Computed values

rhombohedral SrIrGe2 [R-3m, No. 166], ε_biax = +2.25% in the (0001) plane / HSE12s / cell volume per atom 21.5 Å³ per atom
trigonal Ti2SnS5Se [P3m1, No. 156] / rVV10 / cell volume per atom 21.5 Å³ per atom
orthorhombic La3TaO7 [C222_1, No. 20] / DFT-HSE06 / heat of formation -3.49 eV per atom
Zr3GeO8 [I-42m], -2% biaxial strain in the (110) plane / DFT-r2SCAN / out-of-plane strain ε⊥ for the (110) orientation 1.645 %